a shorted capacitor of polar (Pca21) Hf0.5Zr0.5O2 (001) between Ti-ended TiN(111) electrodes, 8 cation planes thick, ordered alloy, rock-salt TiN strained to fit the film, abrupt single-domain model, polarization counted from cubic fluorite, with Y in place of all the outermost cations and 1/2 O removed for each outermost cation at its top interface, polarized away from the top interface, at the interface that the polarization points away from / r2SCAN+rVV10 (remark: not checked against measurements; the film became distorted at an interface; the film reconstructed here) / interfacial O–Ti contact density (O in the film, Ti in the electrode) 15.1 per nm² / shortest distance from a film oxygen atom to an electrode titanium atom 2.06 Å / mean contact distance between the film's oxygen and the electrode's titanium atoms 2.14 Å / interfacial Y–Ti contact density (Y in the film, Ti in the electrode) 26.5 per nm² / shortest distance from a film yttrium atom to an electrode titanium atom 3.05 Å / mean contact distance between the film's yttrium and the electrode's titanium atoms 3.58 Å